Computed values

[r²SCAN] amorphous InGaZnO4 (cooled at 3 K/ps), O atom (bonded to 2 In and 2 Zn; 3.47 Å from the defect) at interstitial H (charge +1; as a hydroxyl; nearest metals Zn at 2.5 Å, Zn at 2.6 Å, In at 2.7 Å, Zn at 2.9 Å and Zn at 3.0 Å) (remark: not checked against measurements; a learned potential made the glass; without the cell's charged background, about 0.2 eV higher per unit of positive charge; with the core hole its sign may differ): O 1s XPS binding energy shift (initial-state approximation) referenced to the mean of all O sites in the defect-free film = -0.35 eV, initial-state chemical shift of the O 1s XPS binding energy from the same atom's defect-free value = 0.12 eV
[transition-state theory on optB88-vdW//r2SCAN+rVV10] Co (0001), bare, reaction C2H3O2* → CH3* + CO2 at a full inhibitor layer of acetic acid (bound by AcOH → C2H3O2* + ½ H2; 6.8 per nm²), surface cell area 1.47 nm² (remark: r2SCAN+rVV10 missed its lab check on layers' densities and losses; other bonds change too; with estimated vibrations): forward Arrhenius activation energy at 250 °C = 2.27 eV, log10 of the forward rate constant in s⁻¹ at 250 °C = -8.6, lg(k_rev/s⁻¹), T = 250 °C = 6.3
[r²SCAN] amorphous 1:3:2 indium-gallium-zinc oxide, O atom (bonded to 1 In and 3 Zn; 3.34 Å from the defect) at interstitial H (charge -1; as H on metal; nearest metals Zn at 1.7 Å, In at 1.8 Å, Ga at 2.8 Å, In at 3.2 Å and Zn at 3.2 Å) (remark: such values missed their lab check; a learned potential made the glass; the structure isn't a minimum in HSE06; usually not the lowest form at this charge): oxygen-17 quadrupolar coupling C_Q = 1.74 MHz, EFG asymmetry parameter η = 0.80
[LAK on r2SCAN geometries] amorphous Ga2O3 (a-Ga2O3), Ga atom (bonded to 6 O at 1.90 to 2.10 Å), pristine structure from quench run 3 (remark: such values missed their lab check; a learned potential made the glass): ⁷¹Ga QCC (C_Q) = -14.0 MHz
[optB88-vdW//rev-vdW-DF2] AlH(CH3)F* fragmentation step giving AlHF* + CH3* on a RhAl(110) slab with an Al/Rh mixed termination (remark: this method puts whole depositions too far uphill; a bond is so stretched that an adsorbate may be little more than its pieces): reaction energy relative to isolated adsorbed species, without coadsorbate interactions = 0.49 eV
[r2SCAN + spin-orbit coupling + Boltzmann transport with a constant mean free path] yttrium bismuth oxide (Y2BiO2) (#139), r2SCAN-optimized geometry (remark: the same calculation in r2SCAN missed its lab check; may not be converged; so anisotropic that a polycrystal's value can lie far from the mean; numerically unsure, as it hardly conducts in one direction): apparent carrier concentration from the magnitude of the mean Hall coefficient at 295 K = 0.941 ×10²² cm⁻³
[r2SCAN+rVV10] freestanding HfO2 membrane with (110) faces and 8 cation layers, derived from the polar oIII polymorph (Pca2_1), polarization along c, HF adsorbed on both sides, 1 per side per 36 Å² surface cell (remark: not checked against measurements): surface energy per unit area (mean of both faces, relative to the crystal and free HF at 0 K) = 0.76 J/m^2, energy with respect to the bulk monoclinic (P21/c) phase and isolated HF at 0 K = 261.1 meV per cation, energy of the parent bulk crystal relative to the bulk monoclinic (P21/c) phase = 44.8 meV per cation, reaction energy per HF taken up by the bare film (negative if exothermic) = -2.991 eV
[transition-state theory on r2SCAN+rVV10] hydroxylated monoclinic ZrO2(-111), with 4.5 bridging OH per nm², H2O adsorbed on a full inhibitor layer of aniline (bound by aniline + OH* → C6H6N* + H2O; 2.3 per nm²), 1.33 nm² cell, gas at 10 Pa (remark: this method missed its lab check on layers' densities and losses): log10(θ) at adsorption-desorption equilibrium for the intact molecule, 250 °C, reactions ignored = -3.0
[r2SCAN+rVV10] bare Ru(0001) facet, reaction HfCl4 → HfCl3* + Cl* (dissociative adsorption), 1.01 nm² supercell (remark: this method missed its lab check on barriers): activation barrier relative to the adsorbed state = 0.05 eV, transition-state energy relative to the separated reactants = -2.87 eV, reverse reaction barrier = 0.03 eV
[CCSD(T)//ωB97X-D3(BJ)] gas-phase dissociative ionization e⁻ + InH2Ph → InH2⁺ + Ph + 2 e⁻ (remark: not checked against measurements): 0 K thermochemical limit for the reaction = 9.94 eV
[ωB97X-D3(BJ)] homogeneous gas-phase protolytic reaction between GaF3 and HI producing GaF2I and HF: 298 K reaction entropy at 1 bar = 6.1 J/(mol K), zero-point energy correction to the reaction enthalpy = 6.6 kJ mol⁻¹
[PBEsol on r2SCAN+rVV10 geometries] freestanding HfO2 membrane with (001) faces and 6 cation layers, derived from the polar oIII polymorph (Pca2_1), polar axis c, 1×2 cell, with 2 × (OH⁻ added on the positive face and H⁺ added on the negative face), doped with 1 Nb for Hf and 1 N for O per 52 Å² cell, dopants in the outermost cation layer at the polarization's negative face (remark: the same calculation in r2SCAN+rVV10 missed its lab check): segregation energy from the film's middle (negative if favorable) = -1.074 eV per Nb
[ωB97M-V//ωB97X-D3(BJ)] the gas-phase ion-pair formation e⁻ + ZnCl2(CO) → ZnCl(CO)⁺ + Cl⁻ + e⁻ (remark: not checked against measurements): 0 K thermochemical limit for the reaction = 8.03 eV
[scalar-relativistic LDA] isolated B⁰–W⁰ atom pair, lowest electronic state found, relative to the separated-atom limit (remark: not checked against measurements; lacks spin-orbit coupling, which matters here): energy relative to the separated atoms at R = 0.7 Å = 184.5 eV, energy relative to the separated atoms at R = 0.8 Å = 107.5 eV, energy relative to the separated atoms at R = 0.9 Å = 62.76 eV, energy relative to the separated atoms at R = 1 Å = 36.64 eV, energy relative to the separated atoms at R = 1.1 Å = 20.84 eV, energy relative to the separated atoms at R = 1.2 Å = 11.23 eV
[HSE06] Si dangling bond (three O back bonds) near the SiO2/Si(001) interface (model 3), 3.6 angstroms inside the SiO2 (amorphous) from interface 2 (remark: one site in one model; one charge is only metastable; this method missed its lab check): (0/-1) charge transition level above the Si VBM = 1.86 eV, thermodynamic transition level (0/-1), energy below the conduction band minimum of Si = -0.73 eV, (0/-1) charge transition level above the a-SiO2 VBM = 5.78 eV, (0/-1) charge transition level below the CBM of amorphous SiO2 = 1.69 eV
[transition-state theory on r2SCAN-D4//PBE0-D3(BJ)] gas-phase reaction TaCl4(NiPr2) → TaCl4(NHiPr) + propene (remark: not checked against measurements): log10 of the high-pressure-limit rate constant in s⁻¹ at 200 °C = -6.8, log10 of the high-pressure-limit rate constant in s⁻¹ at 300 °C = -3.1, log10 of the high-pressure-limit rate constant in s⁻¹ at 400 °C = -0.5
[r2SCAN + Boltzmann transport with a constant mean free path] FeB-type YNi, relaxed using the r2SCAN functional, b the shortest axis and a the longest (remark: not checked against measurements): transverse orbital magnetoresistance Δρ/ρ at Bλ = 100 T nm (averaged over three axes) = 1.1 %, transverse orbital magnetoresistance Δρ/ρ at Bλ = 1000 T nm (averaged over three axes) = 35 %, orbital LMR at B × MFP = 100 T nm (mean of three axes) = 0.74 %, orbital LMR at B × MFP = 1000 T nm (mean of three axes) = 19 %
[r2SCAN+rVV10] clean TiN (100) facet, inhibitor layer of butanal (bound by butanal → C4H7O* + ½ H2), surface cell area 1.78 nm² (remark: this method missed its lab check on layers' densities and losses): number of molecules per unit area at saturation (until sites run out or further molecules gain over 0.7 eV less than the first) = 5.6 molecules per nm²
[r2SCAN+rVV10] α-quartz SiO2(0001) with 9.7 × 10¹⁴ F atoms/cm², etch step (*O)2SiF2 + CHF3(g) → (*O)SiF3 + *OCHF2 (CHF3 breaking the Si-O back bond), cell area 1.44 nm² (remark: charges from the smooth valence density): transition-state Bader charge q of the reacting oxygen atom = -1.52 e, transition-state Bader charge q of the reacting silicon atom = 3.29 e, transition-state Bader charge q of the reacting carbon atom = 1.67 e, transition-state Bader charge q of the reacting fluorine atom = -0.84 e
[HSE06 ΔSCF on r2SCAN+rVV10 geometries] bare Si(100) p(2×2) surface with tilted dimers, surface Si atom (bonded to 3 Si, and to N of the adsorbate; 0.2 Å below the adsorbate-free surface's top heavy atom) beside reacted SiH3(NMe2) (split into SiH3 (on Si) and C2H6N (on Si)), adsorbed at an areal density of 0.85/nm² (remark: its lab check passed, but had no case like this; other products may be lower): Si 2p3/2 BE (vs. E_vac of the adsorbate-free surface, one-point calibration to experiment) = 104.94 eV, Si 2p3/2 chemical shift referenced to the substrate's own Si 2p3/2 line = 0.64 eV
[CCSD(T)//ωB97X-D3(BJ)] CN⁺ formation from gas-phase NCO (e⁻ + NCO → CN⁺ + O + 2e⁻), parent molecule: the neutral radical of the isocyanato ligand (remark: not checked against measurements): 0 K thermochemical limit for the reaction = 19.68 eV
[HSE06] zircon-type ZrSiO4, V_Si, charge-state-specific ground-state geometry (remark: the same atoms are lower as another defect; a doubtful state; not checked against measurements): (0/1−) thermodynamic transition level above the valence band edge = 2.28 eV, dε(0/-1)/dP, referenced to the VBM = -1 meV/GPa, rate of change with pressure of EC − ET for the (0/-1) level = 29 meV/GPa
[B3LYP-D4/C-PCM with no outer waters] aqueous [Pd(C5H7O2)(H2O)2]⁺ ion, square planar, singlet, ligand bound by 2 carbonyl O; ligand, in any protonation state: acetylacetonate (remark: a structure keeps a stray imaginary mode): highest harmonic vibrational frequency = 3785 1/cm
[r2SCAN-D4//ωB97X-D3(BJ)] entrance-channel complex of the gas-phase AlH(CH3)2 + AlI3 → Al(CH3)2I + AlHI2 exchange reaction, spin-zero state (remark: not checked against measurements): H_rel (298 K, separated reactants as zero) = -100.2 kJ mol⁻¹
[r2SCAN+rVV10] amorphous Si3N4 with surface densities of 4.3 NH2 and 4.3 NH per nm², reaction [C2H3O2]* + Ru(tmm)(CO)3 → [C2H3O2]Ru(tmm)(CO)2* + CO (Ru(tmm)(CO)3 = tricarbonyl(trimethylenemethane)ruthenium) at a full inhibitor layer of acetic acid (bound by AcOH + NH2* → C2H3O2* + NH3; 4.3 per nm²), surface cell area 1.16 nm² (remark: not checked against measurements; an unconfirmed saddle; its edge-sharing tetrahedra may be unusually reactive; one patch of a glass that a learned potential made; the slab has a lower form): transition-state energy relative to the separated reactants = 1.32 eV, activation energy from the adsorbed state = 1.97 eV
[r²SCAN] amorphous 2:1:1 indium-gallium-zinc oxide, O atom (bonded to 2 In and 1 Ga; 4.00 Å from the defect) at an O vacancy (charge 0; the missing O was bonded to 1 In, 1 Ga and 1 Zn; nearest metals Ga at 1.5 Å, In at 1.7 Å, Zn at 2.0 Å, Ga at 3.1 Å and Zn at 3.5 Å) (remark: not checked against measurements; a learned potential made the glass; with the core hole its sign may differ): O 1s XPS binding energy shift (initial-state approximation) referenced to the mean of all O sites in the defect-free film = -0.30 eV, initial-state chemical shift of the O 1s XPS binding energy from the same atom's defect-free value = -0.08 eV
[HSE06] ordered Hf0.5Zr0.5O2 (#65), Er_Hf (remark: a lower state may be missing; a further charge may be stable; not checked against measurements): lowest stable charge state = -1 e
[PBE0-D3(BJ)//ωB97X-D3(BJ)] gaseous PtCl, name: platinum monochloride (remark: not checked against measurements; includes a large, rough spin-orbit shift): adiabatic ionization energy = 9.47 eV, vertical electron affinity EA_v = 2.16 eV, electron affinity E(optimized neutral) − E(optimized anion) = 2.16 eV, vertical electron detachment energy of the anion = 2.17 eV
[transition-state theory on rev-vdW-DF2//r2SCAN+rVV10] amorphous Al2O3 with 7.2×10¹⁴ OH/cm², reaction OH* + Si(nBu)(OH)3 → C4H11O3Si* + H2O (Si(nBu)(OH)3 = butyltrihydroxysilane), 1.11 nm² supercell, gas pressure 10 Pa (remark: not checked against measurements; one patch of a glass that a learned potential made; the slab has a lower form; with estimated vibrations): kB T² d ln k_des/dT for the gaseous product at 250 °C = 0.85 eV, log10 of the desorption rate constant of the gaseous product in s⁻¹ at 250 °C = 8.0
[r²SCAN] amorphous gallium zinc oxide with an atomic Ga:Zn ratio of 5:1, Ga atom (bonded to 4 O; 3.43 Å from the defect) at an O vacancy (charge 0; the missing O was bonded to 3 Ga; nearest metals Ga at 1.5 Å, Ga at 1.6 Å, Ga at 2.2 Å, Ga at 3.4 Å and Ga at 3.7 Å) (remark: not checked against measurements; a learned potential made the glass; with the core hole its sign may differ): Ga 1s XPS binding energy shift (initial-state approximation) referenced to the mean of all Ga sites in the defect-free film = -0.48 eV, initial-state chemical shift of the Ga 1s XPS binding energy from the same atom's defect-free value = -0.04 eV
[one-shot HSE06 on r2SCAN+rVV10 orbitals and geometries] unsupported 6-cation-layer HfO2 (-111) slab cleaved from the monoclinic P21/c phase, bare, doped with 1 Ta for Hf and 1 N for O per 44 Å² cell, dopants in the second cation layer (remark: not checked against measurements): solution energy (taking up monoclinic TaON and giving off monoclinic HfO2) = 0.285 eV per Ta
[r2SCAN+rVV10//rev-vdW-DF2] the reaction CH3N(CH3)CH2CN(CH)CH3* → CH3N(CH2)CH2CN(CH)CH3* + H* on Al/Co-terminated CoAl(110) (remark: not checked against measurements; the slab's lower magnetic state isn't used): reaction energy relative to isolated adsorbed species, without coadsorbate interactions = -0.55 eV